Computed values

[revPBE0] calcium selenate (No. 64), substitutional F impurity at the O site (F_O) (site 1 of 3), substituted fraction x = 1/16: calculated maximum bandgap in the neighbourhood of the Fermi energy = 3.375 eV, calculated E_gap (HOMO-LUMO) = 3.015 eV, net magnetic moment of the simulation cell (spin only) = 1 μB, max. atomic spin moment ms = 0.233 μB